Calculated properties

SNAS (NbAl3Sr3Si2O14) | DFT-r2SCAN | rms displacement of Si along c at 298 K 0.068 Å | r.m.s. amplitude of thermal vibration of Si transverse to the c-axis at T = 298 K 0.070 Å | rms displacement of O along c at 298 K 0.085 Å | r.m.s. amplitude of thermal vibration of O transverse to the c-axis at T = 298 K 0.094 Å